First-principles data

formula & symmetry & theory & result \\
\hline
monoclinic ScBi4LaO9 & Cm & PBEsol & density 8.476 g/cm³; average nearest-neighbor distance ⟨dNN⟩ 2.249 Å; a-axis length 14.54 Å; b-axis length 3.570 Å; c-axis length 8.896 Å; β (conventional cell) 98.94 degrees \\
rhombohedral MnB2SiO6 & R-3 & PBEsol+DMFT & maximum dynamically screened moment of a d shell in the paramagnetic state 4.882 μB; largest instantaneous d-shell moment m_inst 4.894 μB \\